PBE0-D3(BJ)//ωB97X-D3(BJ) run on gas-phase dissociative ionization e⁻ + BCpMe2 → BMe2 + Cp⁺ + 2 e⁻ (remark: not checked against measurements) finished: thermochemical threshold energy at 0 K = 11.78 eV
r2SCAN meta-GGA run on amorphous In-Ga-Zn oxide (In:Ga:Zn = 4:1:1), O atom (bonded to 4 In; 3.94 Å from the defect) at an O vacancy with one H 4.0 Å away (charge -1; as H on metal; the missing O was bonded to 4 In; the metals nearest to the vacant site are In at 1.7 Å, In at 1.9 Å, In at 2.0 Å, Zn at 3.7 Å and Ga at 3.8 Å) (remark: such values missed their lab check; a learned potential made the glass; metals trap two of the electrons, and in HSE06 such forms are almost never as stable as charge +1) finished: quadrupole coupling C_Q of ¹⁷O = -1.74 MHz, field-gradient asymmetry η = 0.80
ωB97M-V/SMD//B3LYP-D4 run on the aqueous cleavage of the Si-H bond of SiH(OH)2-H by water, 3 further explicit waters, in pure water, associative path (remark: this method missed its lab check) finished: Gibbs energy of the reactant complex relative to the separated reactants (25 °C) = 12.7 kJ/mol, Gibbs energy of the intermediate relative to the separated reactants (adduct, 25 °C) = 80.8 kJ/mol, Gibbs energy of the second transition state relative to the separated reactants (Si-H breaks and H transfer, 25 °C) = 103.5 kJ/mol, Gibbs energy of the product complex relative to the separated reactants (25 °C) = -79.4 kJ/mol
r²SCAN+rVV10 run on initially bare InP(110), after adsorbing 4.1 O per nm², 1.47 nm² cell (remark: a rebuilt layer, which a real surface needn't reach) finished: mean Bader charge before the modification (surface P bonded to 3 O of the added atoms) = -0.82 e, mean Bader charge after the modification (surface P bonded to 3 O of the added atoms) = 2.94 e